| compound | system | theory | remark | E<sub>vac</sub>(with adsorbate) − E<sub>vac</sub>(without adsorbate) [eV] |
|---|---|---|---|---|
| amorphous SiO<sub>2</sub> surface at a coverage of 4.1 Si-CH<sub>3</sub> groups per nm² | intact adsorbed 1,3-dimethylimidazol-2-ylidene, coverage 0.69 × 10¹⁴ cm⁻² | r²SCAN on r²SCAN+rVV10 geometries | one small patch, and a learned potential made the glass | -0.77 |
| bare Si(100), with buckled dimers (p(2×2)) | intact adsorbed PCl3, coverage 0.85 per nm² | r²SCAN on r²SCAN+rVV10 geometries | at best metastable, as a reacted form is lower | -0.55 |
| bare monoclinic HfO2(-111) | intact adsorbed MeOH, coverage 0.76 per nm² | r²SCAN on r²SCAN+rVV10 geometries | - | -0.37 |
| β-Si<sub>3</sub>N<sub>4</sub>(0001) (6.0 NH<sub>2</sub>/nm², 6.0 NH/nm²) | intact adsorbed Hf(OEt)4, coverage 0.67 × 10¹⁴ cm⁻² | r²SCAN on r²SCAN+rVV10 geometries | - | 0.21 |